First-principles data

Compound & Symmetry & System & Theory & Remark & Result \\
\hline
gas-phase reaction SnCl4(NMe3) → SnCl4 + NMe3 & - & - & a collision-limit estimate on ωB97M-V//PBE0-D3(BJ) & not checked against measurements & log10 of an upper bound on the high-pressure rate constant in s⁻¹ (200 °C) 10.3; log10 of an upper bound on the high-pressure rate constant in s⁻¹ (300 °C) 11.7; log10 of an upper bound on the high-pressure rate constant in s⁻¹ (400 °C) 12.7 \\
SiH2I2 adsorption complex on clean Mo(110) & - & coverage 0.89 per nm², reacted: split into Si (on Mo), 2 × H (on Mo) and 2 × I (on Mo), 2 Si-H and 2 I-Si bonds opened & r2SCAN+rVV10 & - & nonlocal dispersion term of the adsorption energy -0.74 eV \\
non-crystalline SiO2 with 4.1 surface OH groups per square nanometer & - & reaction [C4H12NSi]* + Ru(PhEt)(Et-chd) → [C4H12NSi]Ru(PhEt)* + Et-chd (Ru(PhEt)(Et-chd) = (1-ethyl-1,4-cyclohexadiene)(ethylbenzene)ruthenium) at a full inhibitor layer of bis(dimethylamino)dimethylsilane (bound by SiMe2(NMe2)2 + H* → SiC4H12N* + C2H7N; 2.1 per nm²), less one molecule per cell,, supercell area of 1.45 nm² & r2SCAN+rVV10 & not checked against measurements; one patch of a glass that a learned potential made; the reference layer relaxed to a lower form; the slab has a lower form & reaction energy (from the separated reactants to the separated products) 1.49 eV \\
gas-phase reaction Sc(dmae)3 → Sc(dmae)2 + dmae & - & dmae: 2-dimethylaminoethoxo & PBE0-D3(BJ) & - & Sc-O distance to the leaving ligand in the reactant 1.968 Å; Sc-N distance to the leaving ligand in the reactant 2.623 Å; total Wiberg-Mayer bond order to the leaving ligand 0.88; Bader charge on the leaving ligand in the reactant -0.71 e; electronic dissociation energy to unrelaxed fragments 560 kJ/mol \\
wurtzite AlN & - & substitutional carbon impurity at the nitrogen site paired with hydrogen in an interstitial position (C_N–H_i), charge state +1, total spin 1/2, point group approx. Cs & PBEsol on HSE06 geometries & - & net spin on all the Al atoms 0.09 electrons; net spin on all the C atoms 0.43 electrons; net spin on all the H atoms 0.05 electrons; net spin on all the N atoms 0.44 electrons \\
the gas-phase reaction Si(CH3)3(OCH3) + SiF(OSiH3)3 → SiF(CH3)3 + Si(OCH3)(OSiH3)3 & - & second reactant: a molecular model of a fluoride; surface modeled: silica & transition-state theory with Eckart tunneling on PW6B95-D3(BJ)//ωB97X-D3(BJ) & not checked against measurements & log10 of the rate constant in cm³ molecule⁻¹ s⁻¹ (100 °C, high-pressure limit) -29.7; log10 of the rate constant in cm³ molecule⁻¹ s⁻¹ (200 °C, high-pressure limit) -27.0; log10 of the rate constant in cm³ molecule⁻¹ s⁻¹ (300 °C, high-pressure limit) -25.2; log10 of the rate constant in cm³ molecule⁻¹ s⁻¹ (400 °C, high-pressure limit) -24.0 \\
an isolated pair of neutral H and Mo atoms & - & lowest electronic state found, classical scattering by the repulsive part of the potential, Mo striking H at rest, by laboratory energy & scalar-relativistic r2SCAN & not checked against measurements & nuclear stopping cross section (at 9619 eV) 216 eV Å²; nuclear stopping cross section (at 28857 eV) 304 eV Å²; nuclear stopping cross section (at 96188 eV) 341 eV Å²; nuclear stopping cross section (at 288565 eV) 323 eV Å² \\
amorphous phase of In-Ga-Zn-O with 1:1:4 cation stoichiometry & - & Zn atom (bonded to 3 O and 1 H; to 4 O without the defect; 1.75 Å from the defect) at interstitial H (charge -1; as H on metal; nearest metals Zn at 1.7 Å, Zn at 1.8 Å, Zn at 2.2 Å, Zn at 2.7 Å and Zn at 2.9 Å) & r2SCAN & not checked against measurements; a learned potential made the glass; usually not the lowest form at this charge; without the cell's charged background, about 0.2 eV higher per unit of positive charge; with the core hole its sign may differ & initial-state Zn 1s binding-energy shift (relative to its element's mean in the defect-free film) 0.33 eV; initial-state Zn 1s binding-energy shift (relative to the same atom without the defect) 0.29 eV \\
pseudomorphic Ag overlayer on Os(0001) & - & - & r2SCAN+rVV10 & - & biaxial misfit strain (positive if stretched) (against its own fcc (111)) -5.3 % \\
ScCp2Cl dechlorination (ScCp2Cl* + AlI2* → ScCp2* + AlClI2*) over Al/Sc-terminated Al3Sc(111) & - & - & optB88-vdW//rev-vdW-DF2 & this method puts whole depositions too far uphill & reaction energy (each species adsorbed separately) 0.09 eV \\
the gas-phase reaction SiCl(CH3)3 → SiCl(CH2)(CH3)2 + H & - & - & r2SCAN+rVV10//PBE0-D3(BJ) & not checked against measurements & reaction enthalpy at 298 K 406.8 kJ/mol \\
clean (110) surface of RuAl & - & I atom (bonded to 2 Ru and Al of the surface) of reacted SiH2I2 (split into SiH (on Ru), H (on Ru), I (on Ru) and I (on Al and Ru)), θ = 1.00 nm⁻² & r2SCAN ΔSCF on r2SCAN+rVV10 geometries & not checked against measurements; other products may be lower & core-level I 3d5/2 binding-energy shift (relative to I bonded to Si in gaseous SiH2I2, after adding the adsorbate-free surface's work function) -2.38 eV; initial-state part of the I 3d5/2 shift (relative to I bonded to Si in gaseous SiH2I2, after adding the adsorbate-free surface's work function) 0.59 eV; final-state (screening) part of the I 3d5/2 shift (relative to I bonded to Si in gaseous SiH2I2, after adding the adsorbate-free surface's work function) -2.97 eV \\
amorphous phase of In-Ga-Zn-O with 1:3:2 cation stoichiometry & - & Ga atom (bonded to 4 O; 3.56 Å from the defect) at an O vacancy holding one H (charge +1; as H on metal; the missing O was bonded to 1 In, 1 Ga and 1 Zn; nearest metals Zn at 1.8 Å, In at 2.2 Å, Ga at 2.7 Å, Zn at 3.3 Å and Zn at 3.7 Å) & LAK on r2SCAN geometries & such values missed their lab check; a learned potential made the glass & quadrupole coupling C_Q of ⁷¹Ga 24.7 MHz \\
boron-doped 4H-SiC (P6_3mc) with [B_C] = 7.6×10²⁰ cm⁻³ (1.56% of that sublattice) & - & periodic array of neutral dopants, site beside 4 Si (quasi-cubic), at the undoped r2SCAN lattice, site symmetry 3m & r2SCAN & not checked against measurements; another form is close in energy, and other methods may prefer it & mean nearest-neighbor distance of B 1.929 Å; shortest nearest-neighbor distance of B 1.917 Å; longest nearest-neighbor distance of B 1.933 Å; displacement of B from the lattice site 0.01 Å; mean nearest-neighbor distance of the replaced atom in the undoped host 1.887 Å; mean linear lattice strain if the cell were freed 0.122 % \\
Cl/Ir(111) with 1.3 Cl atoms nm⁻² adsorbed on the originally clean surface & - & cell area 0.76 nm² & r2SCAN+rVV10 & - & mean Bader charge (added Cl bonded to 3 Ir, in an fcc hollow) -0.36 e; mean Cl-Ir bond length (added Cl bonded to 3 Ir, in an fcc hollow) 2.485 Å \\
monoclinic HfO2 & P21/c & substitutional tin impurity at the hafnium site paired with hydrogen in an interstitial position (Sn_Hf–H_i), charge state -1 & r2SCAN & such values missed their lab check & initial-state O 1s binding-energy shift from the perfect crystal (one atom 0.4 Å from the defect's centre) -0.08 eV; initial-state O 1s binding-energy shift from the perfect crystal (one atom 2.4 Å from the defect's centre) -0.34 eV; initial-state O 1s binding-energy shift from the perfect crystal (one atom 2.5 Å from the defect's centre, the lower in value of 2 sorts there) -0.54 eV; initial-state O 1s binding-energy shift from the perfect crystal (one atom 2.5 Å from the defect's centre, the higher in value of 2 sorts there) -0.47 eV; initial-state O 1s binding-energy shift from the perfect crystal (one atom 2.8 Å from the defect's centre) -0.20 eV; initial-state O 1s binding-energy shift from the perfect crystal (mean over 2 atoms 2.9 Å from the defect's centre) -0.12 eV \\
the aqueous cleavage of the Si-N bond of Si(NHSiH3)(NH2)2-NH2 (a cluster model of silicon nitride) by acid hydrolysis with H3O⁺ & - & 3 further explicit waters, etchant at 1 mol/L, associative path & ωB97M-V/C-PCM//B3LYP-D4 & this method missed its lab check; ωB97M-V's Si-N barriers are far below those from measured etch rates & Gibbs energy barrier at 25 °C (largest rise from the reactants or any minimum reached first) 28.5 kJ/mol; log10 of the Eyring rate per bond in s⁻¹ (25 °C, 1 mol/L of etchant) 7.8 \\
stack of HfO2 (monoclinic, (010) orientation) between TiN(001) electrodes with its oxygen content raised by 3.7 atoms/nm² & - & O atom (bonded to 3 Hf at 2.08 to 2.27 Å; 2.3 Å from the defect's centre; 4.7 Å into the monoclinic HfO2(010) from the electrode's outer plane) at an O vacancy (4.3 Å into the monoclinic HfO2(010) from the electrode's outer plane) in a stack & PBEsol ΔSCF on r2SCAN geometries & atoms' shifts narrowly missed their lab check; one small model of the interface; includes a wider rearrangement of the stack; the shift's zero is unsure by a few tenths of an eV & core-level O 1s binding-energy shift (relative to the mean line 3 to 5.5 Å from the metal in the monoclinic HfO2(010) without the defect) 0.02 eV; initial-state part of the O 1s shift (relative to the mean line 3 to 5.5 Å from the metal in the monoclinic HfO2(010) without the defect) 0.15 eV; final-state (screening) part of the O 1s shift (relative to the mean line 3 to 5.5 Å from the metal in the monoclinic HfO2(010) without the defect) -0.13 eV \\
Ni(CH3N(CH3)CH2C(CH3)O) adsorbed on Si-terminated NiSi2(111) & - & - & RPBE//rev-vdW-DF2 & the same calculation in rev-vdW-DF2 missed its lab check & formation energy (against Ni(s), CH4(g), H2O(g), NH3(g) and H2(g)) 5.48 eV \\
Ti(cyclo[CCHCHCHCHCH]) adsorbed on Si/Ti-terminated Ti5Si3(0001) & - & - & RPBE//rev-vdW-DF2 & the same calculation in rev-vdW-DF2 missed its lab check; its magnetic state may differ from rev-vdW-DF2's; the program warned about an electronic state & formation energy (against Ti(s), CH4(g) and H2(g)) 6.92 eV \\
HfSiO4 (amorphous) & - & reaction Hf-O + H2O → Hf-OH + H-O of one molecule with one Hf-O bond, at the bond with the most stable TS found & PBE0-D3(BJ) on r2SCAN+rVV10 geometries & barely checked against measurements; a learned potential made the glass; probably about 0.2 eV too low, to judge by coupled cluster on molecules; the search is unsure in glasses with a metal; the molecule may have easier ways to react; the attacked bond doesn't fully break & activation barrier (from the molecule's lowest state beside the bond) 0.48 eV \\
substitutional Zr_Hf defect at the (100) 180° domain wall of Pca2_1 HfO2 & - & tetragonal order parameter of equal sign on both sides, polar layers in registry, charge q = 0, defect at (0, 0, 0) referred to the nonpolar parent cell, 51 Å² of wall per defect, wall moves by O shifting within its tetrahedral cation cage & r2SCAN+rVV10 & not checked against measurements; depends on the cell's width & barrier for the same area of wall without the defect 0.308 eV \\
GaAs & P63mc & slip by 1/3[1-100] on (0001), glide set & LDA on r2SCAN geometries & not checked against measurements & unstable stacking fault energy (relaxed only along the normal) 1339 mJ/m²; fault energy after the whole slip (relaxed only along the normal) -31.5 mJ/m² \\
amorphous oxide of In and Ga in the atomic ratio 1:2 & - & In atom (neighbours O at 2.07, 2.10, 2.11, 2.20 and 2.30 Å; nearest metal Ga at 3.10 Å; 2.27 Å from the defect) at an O vacancy (charge +1; the missing O was bonded to 1 In and 2 Ga; nearest metals Ga at 1.8 Å, Ga at 2.0 Å, In at 2.3 Å, In at 3.3 Å and Ga at 3.5 Å) & HSE06 on r2SCAN geometries & a learned potential made the glass; it may ionize in a larger cell; this form is never the stable one in HSE06 & net s spin on the atom (in its PAW sphere) 0.008 electrons; net p spin on the atom (in its PAW sphere) 0.004 electrons; net d spin on the atom (in its PAW sphere) 0.003 electrons \\
W(CO)6 on an a-InGaZnO4 surface with an OH density of 6.9 nm⁻² & - & molecularly adsorbed at 0.86 per nm² & r2SCAN+rVV10 & one small patch, and a learned potential made the glass; the surface is metastable, as it has a lower form & deformation energy of the surface 0.15 eV; deformation energy of the adsorbate 0.02 eV; interaction energy of the deformed adsorbate and surface -0.89 eV; nonlocal dispersion term of the adsorption energy -0.45 eV \\
ordered Hf0.5Zr0.5O2 & Pc & vacant zirconium site paired with hydrogen in an interstitial position (Va_Zr–H_i), polar orthorhombic phase, Hf and Zr in alternate (001) planes, charge -3, C1 symmetry, local vibrational mode: the 2nd highest of 2, a bend or wag of H across its bond to O & HSE06 at r2SCAN's lattice & - & harmonic wavenumber 860 cm-1 \\
clean Cu(111) surface & - & surface Cu atom (bonded to 9 Cu, and to Cl of the adsorbate; 0.1 Å above the adsorbate-free surface's top heavy atom) beside intact adsorbed SiMe3Cl, θ = 1.14 nm⁻² & r2SCAN ΔSCF on r2SCAN+rVV10 geometries & its lab check passed, but had no case like this & core-level Cu 2p3/2 binding energy (from the Fermi level, calibrated to one measured line) 932.55 eV; core-level Cu 2p3/2 binding-energy shift (relative to the substrate's own line) -0.25 eV; initial-state part of the Cu 2p3/2 shift (relative to the substrate's own line) -0.35 eV; final-state (screening) part of the Cu 2p3/2 shift (relative to the substrate's own line) 0.10 eV \\
N on O's site in amorphous In-Ga-Zn oxide (In:Ga:Zn = 5:1:3) & - & at an O site originally bonded to Zn at 1.91 Å, Zn at 1.99 Å, In at 2.25 Å & HSE06 & a learned potential made the glass; not checked against measurements, and a related check on crystals missed; a single hole may be bound too weakly; one site in one model & transition level below conduction band (+1/0) 0.14 eV; transition level below conduction band (0/-1) 0.65 eV; transition level above valence band (+1/0) 1.76 eV; transition level above valence band (0/-1) 1.25 eV \\
Mo6CaS8 & R-3 & cell and coordinates from the r²SCAN meta-GGA & r2SCAN + Boltzmann transport with a constant mean free path & this method missed its lab check & apparent carrier density from the size of the mean Hall coefficient at 295 K 1.02 ×10²² cm⁻³; Hall mobility at 295 K per nm of mean free path 1.73 cm²/(V s) \\
the gas-phase reaction [ZnH(SMe)]2 → 2 ZnH(SMe) & - & - & a collision-limit estimate on ωB97M(2)//PBE0-D3(BJ) & not checked against measurements & log10 of an upper bound on the high-pressure rate constant in s⁻¹ (200 °C) 5.8; log10 of an upper bound on the high-pressure rate constant in s⁻¹ (300 °C) 8.1; log10 of an upper bound on the high-pressure rate constant in s⁻¹ (400 °C) 9.6 \\
bare Si0.5Ge0.5(100), with buckled dimers (p(2×2)) & - & etch step (*Ge)2(*SiBr)GeBr → (*Ge)2GeBr2 + *Si (Br moving from its neighbour; once the site has reacted with 1 Br2), cell area 1.22 nm² & rev-vdW-DF2//r2SCAN+rVV10 & not checked against measurements; one random arrangement of the alloy; other bonds change too & reaction energy (to the product, at the best site found) 2.17 eV \\
Al3Nb & I4/mmm & cleavage on the (110) plane, D022 structure, cut between atomic planes 1.35 Å apart, with Al outermost on one side and Nb and Al on the other & PBEsol on rescaled r2SCAN geometries & not checked against measurements; may be of another magnetic state & relaxed work of separation (both faces together, in the 1×1 cell) 3.96 J/m²; rigid work of separation (both faces together, unrelaxed) 4.61 J/m²; peak traction (in rigid separation, estimated at r2SCAN's peak opening) 31.1 GPa \\